First-principles data

Formula, Symmetry, Case, Method, "HSE06 band gap of the underlying bands, including spin–orbit coupling [eV]"
InSbTe, Pnma, "temperature: 600, bands: hse06, carriers: electrons, doping: 19", r2SCAN's bands fitted to HSE06's (with spin-orbit coupling), 0.67
BaCa3Se4, R-3m, "temperature: 300, bands: hse06, carriers: holes, doping: 19", r2SCAN's bands fitted to HSE06's (with spin-orbit coupling), 2.54
Ga2Te5, Cmc21, -, r2SCAN's bands fitted to HSE06's (with spin-orbit coupling), 1.12
AsCsSn, P63mc, "temperature: 600, bands: hse06, carriers: holes, doping: 19", r2SCAN's bands fitted to HSE06's (with spin-orbit coupling), 0.55
3R-CuO2Rh, -, "temperature: 600, bands: hse06, carriers: holes, doping: 21", r2SCAN's bands fitted to HSE06's (with spin-orbit coupling), 2.26
rock-salt PbTe, Fm-3m, "temperature: 600, bands: hse06, carriers: holes, doping: 19", r2SCAN's bands fitted to HSE06's (with spin-orbit coupling), 0.20
In4Al4SnSiTe8, P-4, "temperature: 600, bands: hse06, carriers: electrons, doping: 19", r2SCAN's bands fitted to HSE06's (with spin-orbit coupling), 1.54
GeSbTe, P3m1, "temperature: 300, bands: hse06, carriers: electrons, doping: 19", r2SCAN's bands fitted to HSE06's (with spin-orbit coupling), 0.09